Simulation summary

According to MS1, hexagonal B2 Cr1 [P6_3/mmc] has an electronic DOS in a window of about ±0.4 eV centered on the Fermi energy of 0.337 states/eV per atom.

At the r2SCAN level, an Al-for-Mg substitution (AlMg) in tetragonal Au6 Mg1 Ni1 [P4/mmm] (1 in 4) shows an electronic DOS in a window of about ±0.4 eV centered on the Fermi energy of 0.443 states/eV per atom.

At the WC level, a tetragonal Ca3 Mg4(101) slab [I4/mmm] (7.4 Å film) (remark: doubtful: it includes the strain energy of another functional's geometry) shows an E_surf of 0.83 J m⁻².

According to PBEsol, triclinic H12 Li3 Na1 O24 Si8 [P1] (remark: doubtful: the cell isn't fully relaxed) has a speed of sound (longitudinal, polycrystalline) of 5.762 km/s, an isotropic aggregate VS of 3.519 km/s and a Debye temperature ΘD from the average sound velocity of 533.1 K.